Calculated properties

## CaZrPd2 in P4/mmm
DFT-PBEsol results
lowest optical phonon frequency at Γ (imaginary shown as negative): 93.26 cm-1
ρ_ph(300 K) in the ab plane: 15.11 μΩ-cm
ρ_c (phonon-limited, 300 K): 25.92 μΩ-cm
electron-phonon coupling strength λ: 0.301
mean free path of electrons at 300 K: 7.683 nm

## Sc4N2O3 in C2/m, No. 12
DFT-PBEsol results
cell volume per atom: 12.2 Å³ per atom

## PtNiMo2Ti8 in I4/mmm, No. 139
DFT-r2SCAN results
average DOS within approximately ±0.4 eV of the Fermi level: 1.258 states/eV per atom
maximum phonon frequency at Γ (simulation cell): 286.3 cm-1

## Cu2NiLa in R3m, No. 160
PET-OMat-S (machine-learned potential) results
cell volume per atom: 18.2 Å³ per atom

## AlGaBaSe4 in P4/nbm, No. 125, -0.75% (001) biaxial strain
DFT-r2SCAN results
cell volume per atom: 29.0 Å³ per atom

## GaCu2ScO4 in P-3m1, No. 164, +1.5% (0001) biaxial strain
DFT-r2SCAN results
a-axis length: 3.146 Å
c-axis length: 11.37 Å
density: 5.212 g/cm³
nearest-neighbor distance averaged over all atoms: 1.896 Å
d_min(O–first shell): 1.831 Å
distance from O to its farthest first-shell neighbor: 2.050 Å

## SnGe in Imm2, No. 44, +2.25% shear, axes [010] and [100]
PET-MAD-S 1.6+D3(BJ) (machine-learned potential) results
lowest optical phonon frequency at Γ (imaginary shown as negative): 45.83 cm-1

## Be2CdS2Se in Imm2, No. 44
DFT-PBEsol results
remark: without LO-TO splitting
highest-frequency Γ mode without LO–TO splitting: 562 cm-1

## Ru3Zr2Hf in P4/mmm, No. 123, under uniaxial strain of -4.5% in the [001] direction
AM05 results
average DOS within approximately ±0.2 eV of the Fermi level: 0.328 states/eV per atom
E(ε) − E(0): 36.74 meV/atom
axial stress under uniaxial loading (tensile positive): -16.13 GPa

## D019 Fe3Ga in P63/mmc
PBEsol+DMFT results
max. long-lived d moment (PM state): 1.464 μB
instantaneous d-shell moment (maximum over sites): 2.184 μB
ratio of the quasiparticle effective mass to the band mass: 3.844

## Zn2YCaGe2 in P-3m1, No. 164
HSEsol results
average DOS within approximately ±0.2 eV of the Fermi level: 0.276 states/eV per atom
Voigt–Reuss–Hill shear modulus: 47.52 GPa
Hill-averaged Young's modulus: 115.9 GPa
elastic tensor component C11: 174.0 GPa
elastic tensor component C12: 34.75 GPa
elastic tensor component C13: 42.80 GPa

## Sr4S3Se in Pm-3m
DFT-PBEsol results
cell volume per atom: 27.4 Å³ per atom